First-principles data

alpha-As2Te3 [C2/m], Li on As's site, on the 4i site with 3 Te neighbours at a mean 2.67 Å by hybrid DFT (HSE06) => Li–Te nearest-neighbour bond length for charge 0 2.85 Å, Li off-site displacement, q = 0 0.44 Å, Li–Te nearest-neighbour bond length for charge -2 2.69 Å, Li off-site displacement, q = -2 0.30 Å
a shorted capacitor of polar (Pca21) HfO2 (001) between Zr(0001) electrodes, 8 cation planes thick, hcp Zr strained to fit the film, abrupt single-domain model, polarization counted from cubic fluorite, planes counted from the interface that the polarization points away from by r²SCAN+rVV10 (remark: not checked against measurements; the electrode is strained by up to 7.1%; an electrode reconstructed) => DOS(E_F) of cation plane 1 0.15 per eV per cation, DOS(E_F) of cation plane 2 0.0090 per eV per cation, DOS(E_F) of cation plane 3 0.00085 per eV per cation, DOS(E_F) of cation plane 4 0.00010 per eV per cation, DOS(E_F) of cation plane 5 0.00015 per eV per cation, DOS(E_F) of cation plane 6 0.0017 per eV per cation